{"compound": "ZnNiPtHf", "space_group": "F-43m", "method": "hybrid DFT (HSE06)", "DOS within ~0.2 eV of EF [states/eV per atom]": 0.443, "mean Fermi speed [10⁵ m/s]": 6.731}
{"compound": "InSbSeTe2", "space_group": "C2/m", "method": "r2SCAN+D4", "remark": "doubtful: it includes the strain energy of another functional's geometry", "heat of formation [eV atom⁻¹]": -0.35}